Simulation summary

At the transition-state theory on optB88-vdW//r2SCAN+rVV10 level, the reaction MoCl5 → MoCl4* + Cl* at a full inhibitor layer of pinacolborane (bound by HBpin → BC6H12O2* + ½ H2; 2.6 per nm²) on bare Mo(110) surface (surface cell area 1.54 nm², p = 10 Pa) (remark: not checked against measurements; each molecule is taken to wait as the bound ion; from a constrained structure, not a true saddle; the adsorbed precursor is ionized, so this holds only at about one per cell; the top may be a constrained point on the way into the layer; with estimated vibrations) shows a Arrhenius activation energy of the reaction from the adsorbed state (400 °C) of 1.96 eV and a log10 of the rate constant of the reaction from the adsorbed state in s⁻¹ (400 °C) of -2.3. According to transition-state theory on HSE06-D3(BJ)//r2SCAN+rVV10, the reaction O-H* + MoO2Cl2 → O-MoO2Cl* + HCl on hydroxylated rutile SnO2(110), with 4.7 terminal OH and 4.7 bridging OH per nm² (1.29 nm² cell, gas at 10 Pa) (remark: r2SCAN+rVV10 missed its lab check on sticking probabilities; sensitive to the slab's thickness) has a Arrhenius activation energy of the reaction from the adsorbed state (250 °C) of 0.61 eV, a log10 of the rate constant of the reaction from the adsorbed state in s⁻¹ (250 °C) of 7.4, a log10 of the reverse rate constant in s⁻¹ (250 °C) of 9.8 and a log10 of the reaction probability per collision (250 °C) of -0.4. At the transition-state theory on optB88-vdW//r2SCAN+rVV10 level, the reaction [C6H5O3P]H* + Ru(EtCp)2 → [C6H5O3P]Ru(EtCp)* + EtCpH (Ru(EtCp)2 = bis(ethylcyclopentadienyl)ruthenium) at a full inhibitor layer of phenylphosphonic acid (bound by PhPO3H2 → PC6H6O3* + ½ H2; 1.9 per nm²) on bare Ru(0001) (1.57 nm² cell, gas at 10 Pa) (remark: not checked against measurements; from a constrained structure, not a true saddle; with estimated vibrations) shows a Arrhenius activation energy of the reaction from the adsorbed state (250 °C) of 0.78 eV, a log10 of the rate constant of the reaction from the adsorbed state in s⁻¹ (250 °C) of 5.3, a log10 of the reverse rate constant in s⁻¹ (250 °C) of 7.5 and a log10 of the forward rate per site in s⁻¹, ignoring the reverse reaction (250 °C) of 2.1. At the transition-state theory on rev-vdW-DF2//r2SCAN+rVV10 level, the reaction [C3H7O]* + HfCp(NMe2)3 → NMe2* + [C3H7O]Hf(C5H5)(NMe2)2 (HfCp(NMe2)3 = (cyclopentadienyl)tris(dimethylamido)hafnium) at a full inhibitor layer of isopropanol (bound by iPrOH → C3H7O* + ½ H2; 3.4 per nm²), less one molecule per cell, on bare Cu(111) surface (surface cell area 1.48 nm², p = 10 Pa) (remark: not checked against measurements; a lower path may exist; with estimated vibrations) shows a Arrhenius activation energy of the reaction from the adsorbed state (250 °C) of 1.72 eV, a log10 of the rate constant of the reaction from the adsorbed state in s⁻¹ (250 °C) of -6.8, a log10 of the reverse rate constant in s⁻¹ (250 °C) of -2.6 and a log10 of the reaction probability per collision (250 °C) of -18.1. According to transition-state theory on optB88-vdW//r2SCAN+rVV10, the reaction [C6H4N3]* + Mo(CO)6 → [C6H4N3]Mo(CO)5* + CO at a full inhibitor layer of benzotriazole (bound by benzotriazole → C6H4N3* + ½ H2; 5.0 per nm²) on bare TiN(100) slab (surface cell area 1.78 nm², p = 10 Pa) (remark: not checked against measurements; from a constrained structure, not a true saddle; with estimated vibrations) has a Arrhenius activation energy of the reaction from the adsorbed state (250 °C) of 6.58 eV, a log10 of the rate constant of the reaction from the adsorbed state in s⁻¹ (250 °C) of -52.8 and a log10 of the reaction probability per collision (250 °C) of -65.4. According to transition-state theory on ωB97M-V//r2SCAN+rVV10, the reaction O-H* + Ru(tmm)(CO)3 → O-Ru(CO)3(tmm·H)* (Ru(tmm)(CO)3 = tricarbonyl(trimethylenemethane)ruthenium) at a full inhibitor layer of (dimethylamino)trimethylsilane (bound by SiMe3(NMe2) + H* → SiC3H9* + C2H7N; 2.5 per nm²), less one molecule per cell, on SiO2(101) (α-cristobalite, 4.9 single SiOH/nm²) (surface cell area 1.63 nm², p = 10 Pa) (remark: not checked against measurements; with estimated vibrations) has a Arrhenius activation energy of the reaction from the adsorbed state (250 °C) of 1.36 eV, a log10 of the rate constant of the reaction from the adsorbed state in s⁻¹ (250 °C) of -1.0, a log10 of the reverse rate constant in s⁻¹ (250 °C) of -0.5 and a log10 of the forward rate per site in s⁻¹, ignoring the reverse reaction (250 °C) of -7.8. At the transition-state theory on optB88-vdW//r2SCAN+rVV10 level, the reaction [C2H5O]* + MoCl5 → Cl* + [C2H5O]MoCl4 at a full inhibitor layer of ethanol (bound by EtOH + OH* → C2H5O* + H2O; 4.5 per nm²) on hydroxylated monoclinic ZrO2(-111), with 4.5 bridging OH per nm² (1.33 nm² cell, gas at 10 Pa) (remark: not checked against measurements; from a constrained structure, not a true saddle; the top may be a constrained point on the way into the layer; with estimated vibrations) shows a Arrhenius activation energy of the reaction from the adsorbed state (400 °C) of 0.22 eV, a log10 of the rate constant of the reaction from the adsorbed state in s⁻¹ (400 °C) of 10.4 and a log10 of the reaction probability per collision (400 °C) of -1.5. According to transition-state theory on rev-vdW-DF2//r2SCAN+rVV10, the reaction Hf(MeCp)2Me2 → Hf(MeCp)2Me* + Me* (Hf(MeCp)2Me2 = dimethylbis(methylcyclopentadienyl)hafnium) on bare C54-TiSi2(001) (1.57 nm² cell, gas at 10 Pa) (remark: this method missed its lab check on sticking probabilities; includes a rearrangement of the surface; its electronic state is in doubt; the saddle may be that of another motion; the slab has a lower form) has a Arrhenius activation energy of the reaction from the adsorbed state (250 °C) of 0.33 eV, a log10 of the rate constant of the reaction from the adsorbed state in s⁻¹ (250 °C) of 7.9 and a log10 of the forward rate per site in s⁻¹, ignoring the reverse reaction (250 °C) of 4.1. At the transition-state theory on optB88-vdW//r2SCAN+rVV10 level, the reaction MoO2(acac)2 → C10H13MoO6* + H* (by C-H scission; MoO2(acac)2 = bis(acetylacetonato)dioxomolybdenum) at a full inhibitor layer of bis(dimethylamino)dimethylsilane (bound by SiMe2(NMe2)2 → SiC4H12N* + C2H6N*; 1.3 per nm²), less one molecule per cell, on bare W(110) surface (surface cell area 1.48 nm², p = 10 Pa) (remark: not checked against measurements; with estimated vibrations) shows a Arrhenius activation energy of the reaction from the adsorbed state (250 °C) of 0.43 eV, a log10 of the rate constant of the reaction from the adsorbed state in s⁻¹ (250 °C) of 9.0, a log10 of the reverse rate constant in s⁻¹ (250 °C) of 4.8 and a log10 of the reaction probability per collision (250 °C) of 0.0. According to transition-state theory on rev-vdW-DF2//r2SCAN+rVV10, the reaction O-H* + MoCl5 → O-MoCl4* + HCl at a full inhibitor layer of acetylacetone (enol) (bound by Hacac + OH* → C5H7O2* + H2O; 3.3 per nm²) on amorphous HfO2 with 6.7 OH/nm² (surface cell area 1.19 nm², p = 10 Pa) (remark: not checked against measurements; an electron may have moved between the precursor and the surface; from a constrained structure, not a true saddle; one patch of a glass that a learned potential made; the adsorbed precursor is ionized, so this holds only at about one per cell; with estimated vibrations) has a Arrhenius activation energy of the reaction from the adsorbed state (400 °C) of 1.01 eV and a log10 of the rate constant of the reaction from the adsorbed state in s⁻¹ (400 °C) of 3.0. According to transition-state theory on r2SCAN+rVV10, the reaction O-H* + Hf(NMe2)4 → O-Hf(NMe2)3* + HNMe2 (Hf(NMe2)4 = tetrakis(dimethylamido)hafnium) at a full inhibitor layer of bis(dimethylamino)dimethylsilane (bound by SiMe2(NMe2)2 + H* → SiC4H12N* + C2H7N; 1.9 per nm²) on disordered RuO2 layer on Ru(0001), with 3.8 OH per nm² (a model of ruthenium's native oxide) (1.57 nm² cell, gas at 10 Pa) (remark: not checked against measurements; from a constrained structure, not a true saddle; one patch of a glass that a learned potential made; the top may be a constrained point on the way into the layer; with estimated vibrations) has a Arrhenius activation energy of the reaction from the adsorbed state (250 °C) of 0.76 eV, a log10 of the prefactor of the reaction from the adsorbed state in s⁻¹ (250 °C) of 13.1, a log10 of the rate constant of the reaction from the adsorbed state in s⁻¹ (250 °C) of 5.8, a log10 of the reverse rate constant in s⁻¹ (250 °C) of 3.0 and a log10 of the reaction probability per collision (250 °C) of -6.5. At the transition-state theory on rev-vdW-DF2//r2SCAN+rVV10 level, the reaction O-H* + MoCl5 → O-MoCl4* + HCl at a full inhibitor layer of (dimethylamino)trimethylsilane (bound by SiMe3(NMe2) + H* → SiC3H9* + C2H7N; 3.3 per nm²), less one molecule per cell, on Si0.5Ge0.5(100) surface with each dimer's Si bearing OH and its Ge bearing H, on alternate sides of the dimer row (surface cell area 1.22 nm², p = 10 Pa) (remark: not checked against measurements; an electron may have moved between the precursor and the surface; one random arrangement of the alloy; with estimated vibrations) shows a Arrhenius activation energy of the reaction from the adsorbed state (400 °C) of 0.84 eV, a log10 of the rate constant of the reaction from the adsorbed state in s⁻¹ (400 °C) of 5.4, a log10 of the reverse rate constant in s⁻¹ (400 °C) of 6.8 and a log10 of the reaction probability per collision (400 °C) of -4.6. At the transition-state theory on rev-vdW-DF2//r2SCAN+rVV10 level, the reaction Hf(NMe2)4 → C8H23HfN4* + H* (by C-H scission; Hf(NMe2)4 = tetrakis(dimethylamido)hafnium) at a full inhibitor layer of butanal (bound by butanal → C4H7O* + ½ H2; 5.4 per nm²), less one molecule per cell, on bare Pt(111) surface (surface cell area 1.67 nm², p = 10 Pa) (remark: not checked against measurements; the reference layer relaxed to a lower form; with estimated vibrations) shows a Arrhenius activation energy of the reaction from the adsorbed state (250 °C) of 0.87 eV, a log10 of the rate constant of the reaction from the adsorbed state in s⁻¹ (250 °C) of 0.8 and a log10 of the reaction probability per collision (250 °C) of -14.2. At the transition-state theory on optB88-vdW//r2SCAN+rVV10 level, the reaction Hf(NMe2)4 → Hf(NMe2)3* + NMe2* (with further changes of bonds; Hf(NMe2)4 = tetrakis(dimethylamido)hafnium) on clean (010) surface of orthorhombic NiSi (Pnma, b < a and b < c) (surface cell area 1.13 nm², p = 10 Pa) (remark: r2SCAN+rVV10 missed its lab check on sticking probabilities; a lower path may exist; crowded by its periodic images; other bonds change too; the slab has a lower form) shows a Arrhenius activation energy of the reaction from the adsorbed state (250 °C) of 1.12 eV, a log10 of the rate constant of the reaction from the adsorbed state in s⁻¹ (250 °C) of 2.8, a log10 of the reverse rate constant in s⁻¹ (250 °C) of 0.5 and a log10 of the forward rate per site in s⁻¹, ignoring the reverse reaction (250 °C) of 2.8. At the transition-state theory on ωB97M-V//r2SCAN+rVV10 level, the reaction Ru(EtCp)* + H2 → RuH(EtCp)* + H* (with that H on an atom that held the fragment) on β-Si3N4(0001) with 6.0 OH and 6.0 NH per nm², carrying the product of O-H* + Ru(EtCp)(NC4H4) → O-Ru(EtCp)* + pyrrole (1.50 nm² cell, gas at 10 Pa) (remark: not checked against measurements; the slab has a lower form) shows a Arrhenius activation energy of the reaction from the adsorbed state (250 °C) of 1.04 eV, a log10 of the rate constant of the reaction from the adsorbed state in s⁻¹ (250 °C) of 2.9, a log10 of the reverse rate constant in s⁻¹ (250 °C) of 7.8 and a log10 of the forward rate per site in s⁻¹, ignoring the reverse reaction (250 °C) of -2.5. According to transition-state theory on ωB97M-V//r2SCAN+rVV10, the reaction Cl* + Si3H8 → H* + SiH(SiH3)2Cl on Si(100)-(2×1) with two Cl per dimer, one on each dimer atom (surface cell area 1.18 nm², p = 10 Pa) (remark: r2SCAN+rVV10 missed its lab check on sticking probabilities; with estimated vibrations) has a Arrhenius activation energy of the reaction from the adsorbed state (250 °C) of 1.69 eV, a log10 of the rate constant of the reaction from the adsorbed state in s⁻¹ (250 °C) of -5.0, a log10 of the reverse rate constant in s⁻¹ (250 °C) of -4.4 and a log10 of the reaction probability per collision (250 °C) of -18.6. According to transition-state theory on HSE06-D3(BJ)//r2SCAN+rVV10, the reaction Mo(CO)5* + H2 → Mo(CO)4(H2)* + CO on wurtzite CoO(0001) with 5.7 bridging OH per nm² (a model of cobalt's native oxide), carrying the product of Mo(CO)6 → Mo(CO)5* + CO (1.40 nm² cell, gas at 10 Pa) (remark: not checked against measurements; a lower path may exist; the ligand could probably leave far faster unaided) has a Arrhenius activation energy of the reaction from the adsorbed state (250 °C) of 1.19 eV, a log10 of the rate constant of the reaction from the adsorbed state in s⁻¹ (250 °C) of 1.3, a log10 of the reverse rate constant in s⁻¹ (250 °C) of 11.6 and a log10 of the reaction probability per collision (250 °C) of -11.3. According to transition-state theory on optB88-vdW//r2SCAN+rVV10, the reaction O-H* + MoCl5 → O-MoCl4* + HCl at a full inhibitor layer of phenylphosphonic acid (bound by PhPO3H2 + OH* → PC6H6O3* + H2O; 3.6 per nm²), less one molecule per cell, on amorphous Al2O3 with 7.2 OH/nm² (surface cell area 1.11 nm², p = 10 Pa) (remark: not checked against measurements; one patch of a glass that a learned potential made; the slab has a lower form; with estimated vibrations) has a Arrhenius activation energy of the reaction from the adsorbed state (400 °C) of 1.25 eV, a log10 of the rate constant of the reaction from the adsorbed state in s⁻¹ (400 °C) of 3.8, a log10 of the reverse rate constant in s⁻¹ (400 °C) of 12.4 and a log10 of the reaction probability per collision (400 °C) of -6.5. At the transition-state theory on HSE06-D3(BJ)//r2SCAN+rVV10 level, the reaction O-H* + MoO2Cl2 → O-MoO2Cl* + HCl at a full inhibitor layer of butylphosphonic acid (bound by BuPO3H2 + OH* → PC4H10O3* + H2O; 1.4 per nm²) on amorphous WO3 with 4.1 OH per nm² (a model of tungsten's native oxide) (1.46 nm² cell, gas at 10 Pa) (remark: not checked against measurements; an unconfirmed saddle; one patch of a glass that a learned potential made; with estimated vibrations) shows a Arrhenius activation energy of the reaction from the adsorbed state (400 °C) of 0.46 eV, a log10 of the rate constant of the reaction from the adsorbed state in s⁻¹ (400 °C) of 9.8, a log10 of the reverse rate constant in s⁻¹ (400 °C) of 11.1 and a log10 of the reaction probability per collision (400 °C) of -3.0.